vacuum-separated ZrO₂ (1̄01) slab containing 8 cation layers and constructed from the monoclinic structure (space group P21/c), HCl coverage of 3 per 35 Å² on each side by r²SCAN+rVV10 (remark: not checked against measurements) -> surface excess stress parallel to the cell edge of length 5.23 Å (positive values indicate tension) 0.59 N/m, surface stress σs perpendicular to the 5.23 Å cell vector (negative if compressive) -3.27 N/m, absolute in-plane shear surface stress parallel to the 5.23 Å cell edge 0.02 N/m
m-hafnia, H interstitial, ground-state configuration in each charge state by r2SCAN (remark: not checked against measurements) -> lowest eigenvalue of the elastic dipole tensor in charge state -1, with the Fermi level at the VBM (positive for lattice expansion) -1.7 eV, second-largest principal value of the elastic dipole tensor Pij at q = -1 with the Fermi level at the valence band edge (positive sign for expansion) 3.5 eV, largest elastic dipole eigenvalue at charge -1, Fermi energy at the valence-band maximum (positive if the lattice expands) 9.3 eV
the gas-phase reaction GaMe2(OiPr) → GaMe2 + OiPr by PBE0-D3(BJ) (remark: not checked against measurements) -> bond strength as the dissociation enthalpy at T = 298 K 385.0 kJ/mol, ΔS(298 K, 1 bar) for the reaction 176 J/(mol K)
isolated neutral Rb–Re diatomic system, lowest-energy state found, with respect to the isolated atoms by scalar-relativistic Hartree-Fock (remark: not checked against measurements; lacks spin-orbit coupling, which matters here) -> V(r = 1.1 Å) 152.9 eV, V(r = 1.2 Å) 101.0 eV, V(r = 1.3 Å) 68.30 eV, V(r = 1.4 Å) 47.10 eV, V(r = 1.5 Å) 32.85 eV, V(r = 1.6 Å) 23.21 eV
methylcyclopentadienyl (MeCp) adlayer on the (211) face of iridium, 1.82 nm² surface supercell by rev-vdW-DF2 -> work function at an adsorbate density of 0.5 nm⁻² 4.93 eV, average Bader charge per adsorbate at a coverage of 0.5 nm⁻² -0.08 e, work function at an adsorbate density of 1.1 nm⁻² 4.48 eV, average Bader charge per adsorbate at a coverage of 1.1 nm⁻² -0.13 e, work function at an adsorbate density of 1.6 nm⁻² 4.12 eV, average Bader charge per adsorbate at a coverage of 1.6 nm⁻² -0.15 e
hydroxylated α-cristobalite SiO₂(101) (single silanols, 4.9 OH/nm²), band of the bend of NH bonded to Hf and N (mixed with the Hf-N stretch of NH bonded to Hf and N; the lower in wavenumber of 2 such; one mode per cell) at the reacting site after the step O-HfCl3* + N2H4 → O-HfCl2(NHNH2)* + HCl (earlier: HfCl4 binds at O-H and loses Cl as HCl), 1.6 nm² supercell by PBEsol (remark: such values missed their lab check in r2SCAN+rVV10; the product may have lower forms; less sure, as it couples to atoms that were held) -> vibrational frequency in the harmonic approximation 482 1/cm
anatase TiO2 with 1 Zn for Ti and 1 O vacancy in 8 formula units, lowest arrangement found, stress-free, space group Cm, the ideal anatase cell's axes a ≤ b by r²SCAN+rVV10 (remark: not checked against measurements; an anion lies between two sites, so this means little; includes local shifts around the defects) -> average polar displacement of Ti along a 0.000 Å, average polar displacement of Ti along b 0.019 Å, mean Ti polar displacement ⟨uc⟩ 0.008 Å
reaction Rh(hfac)(CO)2(g) + 4 H2(g) → Rh(s) + 3/2 CF3CHO(g) + 5/2 CO(g) + 3/2 CH4(g) + 3/2 HF(g), hfac: hexafluoroacetylacetonate by ωB97M(2) with measured sublimation enthalpies (remark: the same calculation in ωB97M-V missed its lab check) -> ΔrH(298 K) -0.78 eV
gaseous ReO2Cl, name: chlorodioxorhenium by r²SCAN-D4//ωB97X-D3(BJ) (remark: not checked against measurements) -> vertical ionization energy 9.71 eV, IP_ad 9.54 eV, VEA 2.12 eV, electron affinity (adiabatic) 2.38 eV, VDE (anion) 2.49 eV
(0001)-oriented GaN with OH (θ = 0.75) and H₂O (θ = 0.25) on separate top Ga atoms, after Cl-for-OH substitution at an areal density of 8.6 × 10¹⁴ cm⁻², reaction OH(surface) + 1/2 Cl2(g) → Cl(surface) + 1/2 O2(g) + 1/2 H2(g), surface unit cell of 1.05 nm² by r²SCAN+rVV10 (remark: not checked against measurements; a rebuilt layer, which a real surface needn't reach; the polar slab has an unscreened field; the starting surface has a lower form) -> mean reaction energy between zero coverage and this coverage 1.26 eV
macedonite (PTO), Mo dopant on a Pb site by r2SCAN -> d_min(Mo–O), q = +4 1.67 Å, Mo off-site displacement, q = +4 0.88 Å, d_min(Mo–O), q = +3 1.67 Å, Mo off-site displacement, q = +3 0.79 Å, d_min(Mo–O), q = +2 1.97 Å, Mo off-site displacement, q = +2 0.57 Å
an adlayer of atomic Cl on W(110), 1.14 nm² cell by rev-vdW-DF2 -> E_form per adsorbate (mean, 12.3 nm⁻², Cl₂(g) reference) -2.10 eV, E_form per adsorbate (mean, 14.1 nm⁻², Cl₂(g) reference) -1.68 eV
transition state (TS) of HfCl₄(g) + HOSiH₂OSiH₂OH(g) → Hf(OSiH₂OSiH₂OH)Cl₃(g) + HCl(g), singlet path; path: direct proton transfer from the second OH; second reactant: a molecular model of a pair of neighbouring silanols; surface modeled: silica by ωB97X-D3(BJ) -> forming Hf–O bond length 2.32 Å, Mayer bond order of the forming Hf-O bond 0.35, forming H–Cl bond length 1.40 Å, Mayer bond order of the forming H-Cl bond 0.71, forming H–O bond length 3.66 Å, Mayer bond order of the forming H-O bond 0.00
3C-silicon carbide, Ag dopant on a Si site, 1×10^20 uncharged defects per cm³, each with 3 unpaired electrons by HSE06 (partly with r²SCAN force constants) + T-matrix and Boltzmann transport (remark: the same calculation in r2SCAN missed its lab check; leaves out scattering by the defect's spin or reorientation; may not be converged in the phonon mesh; from a small supercell, whose images affect the defect strongly) -> lattice thermal conductivity at 300 K with defect scattering from the mass difference only 224 W/mK, κL (300 K, defect IFC perturbation only) 293 W/mK
titanium monosilicide (TiSi) (space group Pnma, #62), (011)-oriented surface, outer planes as cut: Ti2/Si2/Si2/Ti2 at depths of 0.0/0.8/1.4/2.2 Å, axes: 6.5 × 3.6 × 5.0 Å by optB88-vdW//rev-vdW-DF2 (remark: not checked against measurements) -> surface formation energy 2.19 J/m^2
amorphous InGaZnO4 of low density (5.24 g/cm³), In atom (bonded to 5 O at 2.02 to 2.53 Å), defect-free, quenched sample 3 by r²SCAN with semicore states (remark: such values missed their lab check, which had only other elements; a learned potential made the glass) -> ¹¹⁵In quadrupolar coupling constant C_Q -422 MHz
N2H4 adsorbed on Ru(0001) precovered with 1.3 PhEt per nm², 1.59 nm² cell, PhEt: ethylbenzene by optB88-vdW//rev-vdW-DF2 (remark: the same calculation in rev-vdW-DF2 missed its lab check on clean surfaces) -> adsorption energy (negative values indicate binding) -1.29 eV
bare Mo(110), reaction Mo(NMe2)4 → Mo(NMe2)3* + NMe2* (Mo(NMe2)4 = tetrakis(dimethylamido)molybdenum) at a full inhibitor layer of acetylacetone (enol) (bound by Hacac → C5H7O2* + ½ H2; 3.3 per nm²), 1.54 nm² cell, gas at 10 Pa by transition-state theory on rev-vdW-DF2//r²SCAN+rVV10 (remark: not checked against measurements; from a constrained structure, not a true saddle; the inhibitors move aside, over an unknown barrier; with estimated vibrations) -> log10 of the surface reaction rate constant relative to the adsorbed state, k in s⁻¹, T = 250 °C -39.5
loss of one O atom from adsorbed WOI to the surface, forming WI* and O*, on Si-terminated WSi₂(112) in the tetragonal phase by optB88-vdW//rev-vdW-DF2 (remark: the same calculation in rev-vdW-DF2 missed its lab check; the saddle has no imaginary mode on a rigid slab; the barrier may be too low, as DFT didn't follow the whole path) -> transition-state energy relative to the adsorbed reactant 1.13 eV
gaseous BCl2(dmae), name: dichloro(2-dimethylaminoethoxy)borane by binary-encounter-Bethe (BEB) theory on Hartree-Fock orbitals with an ωB97M-V threshold (remark: not checked against measurements) -> total EI cross section (70 eV) 20.8 Å², total EI cross section (100 eV) 20.5 Å², total EI cross section (200 eV) 16.4 Å², total EI cross section (500 eV) 9.72 Å², total EI cross section (1000 eV) 5.90 Å²
Si(100)-(2×1), with one H on each dimer atom, band of the bend of CH bonded to two C and Hf (mixed with the rock of CH3 bonded to N; the 2nd highest in wavenumber of 6 such; one mode per cell) at the reacting site after the step Si-H* + HfCp(NMe2)3 → Si-Hf(C5H5)(NMe2)2* + HNMe2, 1.2 nm² cell by r²SCAN+rVV10 (remark: the product may have lower forms) -> vibrational frequency in the harmonic approximation 1276 1/cm, harmonic frequency with H replaced by D 1002 1/cm
a shorted capacitor of polar (Pca21) Hf0.5Zr0.5O2 (001) between C-ended TiC(111) electrodes, 8 cation planes thick, ordered alloy, rock-salt TiC strained to fit the film, single domain, polarization counted from cubic fluorite, planes counted from the interface that the polarization points away from by r²SCAN+rVV10 (remark: not checked against measurements; an electrode reconstructed; an interface reacted) -> mean Bader charge per cation in cation plane 1 2.54 e, mean Bader charge per cation in cation plane 2 2.67 e, mean Bader charge per cation in cation plane 3 2.67 e, mean Bader charge per cation in cation plane 4 2.67 e, mean Bader charge per cation in cation plane 5 2.67 e, mean Bader charge per cation in cation plane 6 2.67 e
NiAl (space group Pm-3m), free-standing 1.82 nm thick (110) film, 9 atomic layers, 300 K, current along [1-10] by RPBE on rescaled r²SCAN geometries (remark: not checked against measurements) -> Sharvin conductance per unit width with EF shifted by -0.2 eV 21.6 G₀/nm, Sharvin conductance per unit width with EF shifted by -0.1 eV 21.5 G₀/nm, Sharvin conductance per unit width with EF shifted by +0.1 eV 21.5 G₀/nm, Sharvin conductance per unit width with EF shifted by +0.2 eV 22.1 G₀/nm
non-crystalline HfOF₂, reaction Hf* + 4 F* + Hhfac(g) → Hf vacancy + HfF3(hfac)(g) + HF(g) at a top Hf atom (originally bonded to 6 F), surface unit cell of 1.39 nm² by r²SCAN+rVV10 (remark: this method missed its lab check on which materials etch; one site of one small amorphous model) -> overall reaction energy per atom removed 2.82 eV
non-crystalline HfF₄, ligand transfer F* + Al(CH3)3 → CH3* + AlF(CH3)2, which hands CH3 to a top Hf atom (originally bonded to 6 F), surface unit cell of 1.39 nm² by r²SCAN+rVV10 (remark: one site of one small amorphous model) -> bond length of the newly formed C–Hf bond in the product state 2.17 Å
clean copper (111) surface, tricarbonyl(2,3-dimethylbutadiene)ruthenium adsorbed on a full inhibitor layer of butanethiol (bound by BuSH → C4H9S* + ½ H2; 6.1 per nm²), 1.48 nm² surface unit cell by r²SCAN+rVV10 -> closest approach of the molecule's O to any inhibitor H atom 2.55 Å, z(Ru, precursor) − z(top heavy atom, undisturbed layer) 4.3 Å, Q_Bader(adsorbate) -0.01 e
oxidative attack of H₂O₂ on the In–Sb bond of the InCl₂(H₂O)–SbH₂ cluster model of InSb in water, stepwise oxidation mechanism, 3 additional explicit waters, etchant concentration 1 mol/L by ωB97M-V/C-PCM//B3LYP-D4 (remark: this method missed its lab check; probably too high, as this functional overestimates saddles with a long O-O bond; includes the metal's uptake of water; the metal may hold too few waters) -> Gibbs energy of the first transition state relative to the separated reactants (Sb-O forms, O-O breaks and 3 H transfers, 25 °C) 118.5 kJ/mol
Si₄O₅N₂/Si(001), model's 10 Si atoms bonded to two N and two O in the amorphous Si4O5N2 in a stack by PBEsol on HSE06 geometries (remark: atoms' shifts narrowly missed their lab check; one small model of the interface; the frozen core made Si's shifts 12% too large in test molecules; includes this model's interface dipole) -> average initial-state Si 2p core-level binding energy shift with respect to the mean line position within the silicon 1.27 eV, initial-state Si 2p XPS shift (minimum, referenced to the average peak position inside the Si) 0.88 eV, maximum initial-state Si 2p CLS with respect to the Si-interior average 1.72 eV
elementary step SiClCH₃* + * → CH₃* + SiCl* on Si-terminated Mo₃Si(110) by r²SCAN+rVV10//rev-vdW-DF2 (remark: the same calculation in rev-vdW-DF2 missed its lab check) -> transition-state energy relative to the adsorbed reactant 1.28 eV
beta-silicon nitride (space group P6₃/m, #176), Si-on-N antisite defect, C3-symmetric defect with net charge +1 by RPBE at r²SCAN's lattice -> Si–N bond length at the defect 1.942 Å
gas-phase dissociative ionization e⁻ + ZnEt(OMe) → ZnEt⁺ + OCH3 + 2 e⁻ by r²SCAN-D4//ωB97X-D3(BJ) (remark: not checked against measurements) -> reaction threshold energy from thermochemistry at 0 K 10.54 eV
gas-phase reaction IrCp(CO)(CNMe) → IrCp(CNMe) + CO, CNMe: methyl isocyanide by a collision-limit estimate on CCSD(T)//PBE0-D3(BJ) (remark: not checked against measurements; a ground state's spin is unsure) -> maximum possible log10 k∞ at 200 °C, k∞ in s⁻¹ -12.6, maximum possible log10 k∞ at 300 °C, k∞ in s⁻¹ -7.1, maximum possible log10 k∞ at 400 °C, k∞ in s⁻¹ -3.2